{"compound": "orthorhombic LiPb2SbSe4", "space_group": "Imma", "method": "r²SCAN+rVV10", "formation energy [eV per atom]": -0.66}
{"compound": "trigonal thallium iron palladium sulfide (Tl2FePd3S6)", "space_group": "P-3m1", "method": "r²SCAN", "volume [Å³ per atom]": 21.2}
{"compound": "tetragonal Nb5RhIr4 intermetallic", "space_group": "P4/mmm", "method": "r²SCAN", "colour CIELAB (L*)": 80, "colour CIELAB (a*)": -2, "colour CIELAB (b*)": -4, "colour CIELAB (C*)": 4}
{"compound": "Ca4MgAu", "space_group": "C2/c", "method": "r²SCAN", "plasma frequency [eV]": 3.24, "rms Fermi velocity [×10⁵ m/s]": 4.09, "resistivity times mean free path [×10⁻¹⁶ Ω m²]": 20.4, "lowest plasma frequency [eV]": 2.99, "highest plasma frequency [eV]": 3.55, "resistivity times mean free path along best axis [×10⁻¹⁶ Ω m²]": 17.4}
{"compound": "tetragonal dicesium neptunyl tetrachloride", "space_group": "I4/mmm", "method": "r²SCAN+rVV10 shifted to the HSE06 gap", "refractive index at 589 nm (across c)": 1.70, "refractive index at 589 nm (along c)": 1.69}
{"compound": "hexagonal Mg2Ni7Al12 intermetallic", "space_group": "P-6", "method": "r²SCAN", "volume [Å³ per atom]": 13.7}
{"compound": "monoclinic CH6MnN10", "space_group": "P21/c", "method": "r²SCAN+rVV10", "electrons per atom (filled shells, H 1s)": 0.5, "band centre from the valence band top (filled shells, H 1s) [eV]": -7.19}
{"compound": "tetragonal Zr5Mn4Ni intermetallic", "space_group": "P4/mmm", "method": "r²SCAN", "formation energy [eV per atom]": -0.08}